r2SCAN with semicore states predicts that an In atom (bonded to 6 O at 2.08 to 2.32 Å) in amorphous InGaZnO4 of low density (4.75 g/cm³) (defect-free, quenched sample 8) (remark: such values missed their lab check, which had only other elements; a learned potential made the glass) has a ¹¹⁵In C_Q of 197 MHz.
rev-vdW-DF2 predicts that CH3C adsorbed on Rh(211) (remark: this method missed its lab check) has a ΔE$_{f}$ [CH$_{4}$(g)/H$_{2}$(g) reference] of 0.93 eV.
rev-vdW-DF2//r2SCAN+rVV10 predicts that the reaction Mo(MeCp)(CO)2(NO) → Mo(MeCp)(CO)(NO)* + CO* (Mo(MeCp)(CO)2(NO) = dicarbonyl(methylcyclopentadienyl)(nitrosyl)molybdenum) at a full inhibitor layer of acetic acid (bound by AcOH → C2H3O2* + ½ H2; 7.4 per nm²) on bare W(110) slab (surface cell area 1.48 nm²) (remark: not checked against measurements; the inhibitors move aside, over an unknown barrier) has a TS energy relative to separated reactants of 1.70 eV, an activation energy E$_{a}$ referenced to the adsorbed state of 2.13 eV and a ΔE$_{TS}$ = E$_{TS}$(with inhibitor) − E$_{TS}$(without inhibitor), best site on each surface of 7.49 eV.
PBEsol + non-self-consistent spin-orbit coupling on rescaled r2SCAN geometries predicts that an isolated 0.7 nm thick (110) slab of Nb (space group Im$\bar{3}$m) (3 ML, T = 300 K, I ∥ [001]) (remark: not checked against measurements) has a conductance per unit width in the ballistic limit of 16.0 G₀/nm, a specific ballistic conductance G$_{b}$/A of 1.78 ×10¹⁵ S/m², a (G$_{bal}$/A)/(G$_{bal}$/A)_bulk of 0.900 and a relative conductivity σ/σ$_{bulk}$ (constant-τ approximation, same τ for both) of 0.872.
PBE0-D3(BJ) gives gaseous TaF4(SMe) a shortest center-to-ligand Ta-F distance of 1.850 Å, a longest Ta-F bond length, centre to ligand of 1.877 Å, a Ta-S internuclear separation (center-ligand) of 2.346 Å, a central Ta atomic charge from intrinsic atomic orbitals of 2.00 e and a q(Ta) of the central atom from Bader analysis of 3.01 e.
transition-state theory with Eckart tunneling on PW6B95-D3(BJ)//ωB97X-D3(BJ) predicts that MoF$_{6}$ + SiH$_{2}$Cl$_{2}$ → MoClF$_{5}$ + SiH$_{2}$ClF (gas-phase ligand exchange) (remark: not checked against measurements) has a log₁₀ of the rate coefficient in cm³ molecule⁻¹ s⁻¹ at 100 °C in the high-pressure limit of -28.4, a log₁₀ of the rate coefficient in cm³ molecule⁻¹ s⁻¹ at 200 °C in the high-pressure limit of -25.5, a log₁₀ of the rate coefficient in cm³ molecule⁻¹ s⁻¹ at 300 °C in the high-pressure limit of -23.6 and a log₁₀ of the rate coefficient in cm³ molecule⁻¹ s⁻¹ at 400 °C in the high-pressure limit of -22.3.
HSE06-D3(BJ)//r2SCAN+rVV10 gives bare β-Ga2O3(010) (1.37 nm² cell) (remark: the surface is metastable, as it has a lower form) a valence band edge of the slab, referenced to the vacuum level of -7.19 eV and an E$_{LUMO}$ − E$_{vac}$ of the slab of -4.08 eV.
r2SCAN on HSE06 geometries gives C$_\text{N}$ in wurtzite AlN (charge 0, spin 1/2, about Cs symmetry, nucleus: Al with 4 N at 1.89 to 1.92 Å, 4.79 Å from the atom with the most spin) (remark: the isotropic part lacks core polarization) an isotropic ²⁷Al HFCC of 6.39 MHz and an axial part b of the aluminum-27 hyperfine interaction (A∥ = A$_{iso}$ + 2b) of 1.54 MHz.
r2SCAN gives a Ga atom (bonded to 5 O; 3.36 Å from the defect) at interstitial H (charge -1; as H on metal; nearest metals In at 1.8 Å, Ga at 2.7 Å, Ga at 2.7 Å, Zn at 2.8 Å and Zn at 2.9 Å) in amorphous In-Ga-Zn oxide (In:Ga:Zn = 1:3:2) (remark: not checked against measurements; a learned potential made the glass; usually not the lowest form at this charge; without the cell's charged background, about 0.2 eV higher per unit of positive charge; with the core hole its sign may differ) an initial-state gallium 1s core-electron binding energy minus its mean value in the film without defects of 0.00 eV and an initial-state Ga 1s core-level binding energy shift relative to the same atom in the defect-free structure of 0.00 eV.
HSE06 on r2SCAN geometries gives an O atom (bonded to 3 Ga; 3.97 Å from the defect) at interstitial H (charge -1; as H on metal; nearest metals Zn at 1.5 Å, Ga at 2.1 Å, In at 3.3 Å, Zn at 3.4 Å and Ga at 3.5 Å) in amorphous In-Ga-Zn-O (In:Ga:Zn = 1:2:1) (remark: such values missed their lab check; a learned potential made the glass; usually not the lowest form at this charge; includes a lasting rearrangement of the glass) a ¹⁷O quadrupolar coupling constant C_Q of 5.95 MHz.
transition-state theory on optB88-vdW//r2SCAN+rVV10 predicts that bis(ethylcyclopentadienyl)ruthenium adsorbed on a full inhibitor layer of 2,2,6,6-tetramethyl-3,5-heptanedione (enol) (bound by Hthd + OH* → C11H19O2* + H2O; 1.4 per nm²) on OH-terminated amorphous SiO$_{2}$ (4.1 OH nm⁻²) (surface cell area 1.45 nm²) (remark: not checked against measurements; one patch of a glass that a learned potential made; the reference layer relaxed to a lower form; the slab has a lower form; with estimated vibrations) has an activation energy for molecular desorption from the Arrhenius equation at 250 °C of 1.08 eV, a log10 of the molecular desorption rate constant in s⁻¹ at 150 °C of 5.3, a log10 of the molecular desorption rate constant in s⁻¹ at 250 °C of 7.8 and a log10 of the molecular desorption rate constant in s⁻¹ at 350 °C of 9.5.
rev-vdW-DF2//r2SCAN+rVV10 gives HfCl4 adsorbed on a full inhibitor layer of butanethiol (bound by BuSH → C4H9S* + H*; 2.5 per nm²) on clean (100)-oriented TiC surface (surface cell area 1.21 nm²) (remark: not checked against measurements) a molecular adsorption energy (negative if bound) of -2.36 eV.
vdW-DF2 predicts that aniline adsorbed on bare NiAl(110) (molecular adsorbate, areal density 1.08 nm⁻²) (remark: the same calculation in r2SCAN+rVV10 missed its lab check) has an adsorption energy, defined as E(adsorbate/surface) − E(surface) − E(free adsorbate) of -0.72 eV.
HSE06 on r2SCAN geometries gives a Zn atom (bonded to 4 O; 3.97 Å from the defect) at interstitial H (charge +1; as a hydroxyl; nearest metals Zn at 2.3 Å, Zn at 2.4 Å, Zn at 2.5 Å, Zn at 2.6 Å and In at 2.7 Å) in amorphous In-Ga-Zn-O (In:Ga:Zn = 1:1:4) (remark: such values missed their lab check; a learned potential made the glass) a ⁶⁷Zn C_Q of 16.8 MHz.
r2SCAN+rVV10 predicts that monoclinic (P21/c) ZrO2 with Sb on 6.25% of the cation sites and compensating vacancies on 1.56% of the O sites (stress-free, one quasi-random Zr30Sb2O63 cell) has a monoclinic cell angle of 98.9 deg and a volume per cation of 35.34 Å^3.
ωB97M-V//ωB97X-D3(BJ) gives an intermediate of the gas-phase ligand exchange Cu(acac)2 + AlH3 → CuH(acac) + AlH2(acac) (doublet, with both the old and the new bonds; acac: acetylacetonate) (remark: not checked against measurements) a H$_{rel}$ (298 K, separated reactants as zero) of -124.9 kJ/mol.
r2SCAN+rVV10 gives Ca-Ti co-doped wurtzite AlN with 8.33% Ca and 8.33% Ti on the cation sites (film orientation (0001), +1% biaxial strain, Al$_{40}$Ca$_{4}$Ti$_{4}$N$_{48}$ simulation cell, one quasi-random structure) an average Born effective charge of N perpendicular to the c axis of -2.63 e and a mean Z*$_{33}$ of N (3 ∥ c) of -2.81 e.
r2SCAN+rVV10 gives the reaction Ta(NMe2)5 → Ta(NMe2)4* + NMe2* (Ta(NMe2)5 = pentakis(dimethylamido)tantalum) on bare Cu(111) slab (surface cell area 0.88 nm²) (remark: this method missed its lab check on barriers; crowded by its periodic images) an activation energy E$_{a}$ referenced to the adsorbed state of 1.23 eV and a TS energy relative to separated reactants of -0.10 eV.
HSE06 on r2SCAN geometries gives Si$_{3}$Ge:Sb (P-4m2, 4.17% of Si sites, [Sb] = 1.5×10²¹ cm⁻³) (ordered alloy, periodic array of neutral dopants, site beside 2 Si and 2 Ge, at the undoped r2SCAN lattice, site symmetry mm2, no spin-orbit coupling) (remark: not checked against measurements; another form is close in energy, and other methods may prefer it) a number of conduction electrons per impurity atom of 1.
HSE06 predicts that Mn$_\text{Sn}$ in rutile SnO$_{2}$ (lowest-energy configuration for each charge state) (remark: not checked against measurements) has an E(+1/0) - E$_{VBM}$ of 0.28 eV, a pressure coefficient of the (+1/0) transition level relative to the valence band maximum of -9 meV/GPa and a d[E$_{C}$ − ε(+1/0)]/dP of 64 meV/GPa.
HSE06 ΔSCF on r2SCAN+rVV10 geometries predicts that a surface O atom (bonded to H and Al, and to Al of the adsorbate; 0.1 Å below the adsorbate-free surface's top heavy atom) beside intact adsorbed AlCl3 on amorphous Al$_{2}$O$_{3}$ with a surface OH density of 7.2 nm⁻² (at a coverage of 0.90/nm²) (remark: its lab check passed, but had no case like this; one small patch, and a learned potential made the glass; the surface is metastable, as it has a lower form; a bond of the surface opens) has an O 1s binding energy (referenced to the vacuum level of the adsorbate-free surface, calibrated to one measured line) of 538.37 eV and a ΔBE(O 1s) vs. the substrate peak of 2.37 eV.
RPBE//rev-vdW-DF2 gives atomic O on CH-precovered Ir(111) (5.8 CH/nm²) (supercell area of 1.03 nm²) (remark: the same calculation in rev-vdW-DF2 missed its lab check on clean surfaces) a ΔE$_{f}$ [H$_{2}$O(g)/H$_{2}$(g) reference] of 1.41 eV and a ΔE$_{ads}$ relative to the clean surface (positive = weaker adsorption) of 0.56 eV.
ωB97M-V//ωB97X-D3(BJ) gives the gas-phase dissociation La(SiH3)3⁺ (rearranged) → La(SiH3)2⁺ (rearranged) + SiH3 (remark: not checked against measurements) a fragmentation energy at 0 K of 1.66 eV.
r2SCAN gives the [010](102) symmetrical tilt boundary in rutile-type TiO$_{2}$ (remark: may depend on the cell's size) a nearest-neighbor O-O distance of 2.46 Å, a shortest O···Ti contact of 1.73 Å and a nearest-neighbor Ti-Ti distance of 2.87 Å.